Simulation summary

the reaction AlH(CH3)2* → Al(CH3)2* + H* on Al-terminated RuAl(100) precovered with 22.3 Ru per nm² (1.07 nm² cell) was studied in harmonic transition-state theory on optB88-vdW//rev-vdW-DF2 (remark: the same calculation in rev-vdW-DF2 missed its lab check on clean surfaces' barriers; the layer has a lower arrangement that the search missed; the program warned about an electronic state; the layer is metastable), where its base-10 logarithm of the reactive sticking coefficient at 300 °C equals 0.0. the reaction CO* → C* + O* on Si-terminated TaSi2(10-12) precovered with 15.7 Si per nm² (A = 1.53 nm²) was studied in harmonic transition-state theory on optB88-vdW//rev-vdW-DF2 (remark: the same calculation in rev-vdW-DF2 missed its lab check on clean surfaces' barriers; the layer has a lower arrangement that the search missed; the saddle has no imaginary mode on a rigid slab; the surface itself rearranges; the layer is metastable), where its base-10 logarithm of the reactive sticking coefficient at 300 °C equals -1.1.